First-principles data

Sc2Ir3Al9 in C2/c (elements: metals) was studied in r2SCAN, where its lowest antisite pair formation energy equals 2.26 eV. Within r2SCAN, NbRuSi2 in #58 is found to have a lowest antisite pair formation energy of 2.24 eV. Within r2SCAN+rVV10, Sr2CuGa2As3 in #187 (elements: metals) is found to have a lowest antisite pair formation energy of 1.45 eV. FeNiGa in #216 (elements: metals) was studied in r2SCAN, where its lowest antisite pair formation energy equals 0.97 eV. FeAlN in #129 (elements: metals) was studied in r2SCAN, where its lowest antisite pair formation energy equals 0.67 eV. Within r2SCAN, Cu3WSbSe3 in #160 (elements: metals) (remark: another defect is cheaper) is found to have a lowest antisite pair formation energy of 2.74 eV. Ca4Fe14O25 in #5 was studied in r2SCAN+U, where its lowest antisite pair formation energy equals 0.99 eV. Nb3Ge2 in P4/mbm (elements: metals) was studied in r2SCAN, where its lowest antisite pair formation energy equals 3.36 eV.